Calculated properties

We ran r²SCAN+rVV10 on a Pca2_1 HfO2 (100) slab in vacuum (6 cation layers) (clean 1×2 slab, polar direction c, 1 V_O and 2 substitutional Y on Hf sites per 51 Å² cell, dopants in cation layer 1 (surface)) (remark: this method missed its lab check; the doped film is only metastable; the doped film is only metastable with the dopants in the middle) and found that its Y seg. energy vs. mid-slab position (favourable when negative) is -0.665 eV per Y.
We ran PBEsol on r²SCAN+rVV10 geometries on a freestanding (101)-oriented tetragonal ZrO2 (P42/nmc) thin film with a thickness of 6 cation layers (orientation given for a 3.6 × 3.6 × 5.2 Å bulk cell, uncapped, yttrium doping in the outermost cation plane, 2 Y in place of Zr with 1 oxygen vacancy per 45 Å² cell) (remark: the same calculation in r2SCAN+rVV10 missed its lab check; the doped film is only metastable with the dopants in the middle) and found that its Y seg. energy vs. mid-slab position (favourable when negative) is -0.463 eV per Y.
We ran one-shot HSE06 on r²SCAN+rVV10 orbitals and geometries on a free-standing (-111) film of 6 cation layers cut from monoclinic (P21/c) Hf0.5Zr0.5O2 (Hf and Zr in alternate planes, bare, doped with 2 Y for Hf and 1 O vacancy per 44 Å² cell, dopants in the second cation layer) (remark: the same calculation in r2SCAN+rVV10 missed its lab check; includes a move of the O vacancy to the surface) and found that its Y seg. energy vs. mid-slab position (favourable when negative) is -0.512 eV per Y.
We ran LDA on r²SCAN+rVV10 geometries on an unsupported 8-cation-layer slab model of the (01-12) surface of α-Al2O3 (corundum, R-3c) (indexed on a 4.8 × 4.8 × 13.0 Å cell, 2×2 cell, bare, doped with 1 Y for Al per 97 Å² cell, dopants in the second cation layer) (remark: the same calculation in r2SCAN+rVV10 missed its lab check) and found that its Y seg. energy vs. mid-slab position (favourable when negative) is -0.666 eV per Y.